First-principles data

tetragonal Y₅Cu₂Au₃Al₁₅ (space group No. 107) by DFT (r2SCAN) -> unscreened Drude plasma energy 4.16 eV, lowest principal unscreened plasma frequency 3.04 eV, lowest bulk plasmon energy 14.11 eV, plasmonic quality factor −ε1/ε2 at 633 nm 0.03, solar energy absorption of an opaque layer 40 %, visible light transmission (VLT) through a 10 nm film 18 %
tetragonal CaPd₄Zn₈ (space group No. 139) by DFT (r2SCAN) -> E_form -0.45 eV/atom
triclinic Zr₂ON₂ (space group No. 1) by DFT (r2SCAN) -> Zr 4d orbital occupancy per atom 1.9, DOS-weighted average of E − E_VBM over occupied Zr 4d states -3.11 eV, O 2p orbital occupancy per atom 4.9, DOS-weighted average of E − E_VBM over occupied O 2p states -3.91 eV, N 2p orbital occupancy per atom 4.2, DOS-weighted average of E − E_VBM over occupied N 2p states -2.00 eV
rhombohedral Tl₄Nd₃BiS₈ (space group No. 166) by r2SCAN+rVV10 -> hole eff. mass (ab plane) 0.51 mₑ, c-axis hole mass mh,c 0.26 mₑ
hexagonal ZrMnGe (space group No. 189) by DFT (r2SCAN) -> cell volume per atom 17.2 Å³ per atom
Sc2MgPd4Sn (space group R-3m), 119Sn Mössbauer spectrum by DFT (r2SCAN) -> δIS (Sn, rel. to CaSnO₃ or SnO₂) 1.44 mm/s, QS(Sn) -0.08 mm/s, Sn-site Vzz 0.93 ×10²¹ V/m², quadrupole asymmetry parameter for tin 0.00
monoclinic Rb₂MgPu₂Se₆ (space group No. 12) by r2SCAN+rVV10 -> electron effective mass along b 8.8 mₑ, electron effective mass me* along the a direction 11 mₑ
Cu2Cd Laves phase (space group P63/mmc) by DFT (r2SCAN) -> interband part of Im ε(ω) at a photon energy of 3 eV 7.7, interband part of Im ε(ω) at a photon energy of 5 eV 4.4